First-principles data

crystal	symmetry	functional	average distance between Sr and its 22 nearest neighbours [Å]
ordered Ba<sub>0.5</sub>Sr<sub>0.5</sub>Ru<sub>2</sub>P<sub>2</sub>	Cmmm	r2SCAN	3.639